Calculated properties

| crystal | functional | remark | dTS(Zr-I), breaking bond [Å] | I···H distance in the TS geometry (bond making) [Å] | abs(ν_imag) at the TS, rigid slab [1/cm] | q_Bader(ads) at the TS [e] | ZPVE correction to the forward barrier height [eV] |
|---|---|---|---|---|---|---|---|
| reaction ZrI4* + H* → ZrI3* + HI* on Si-terminated ZrSi2(021) (axes c < a < b) | rev-vdW-DF2 | the saddle is mainly another motion than the bond's breaking | 4.26 | 1.64 | 88 | 0.07 | -0.04 |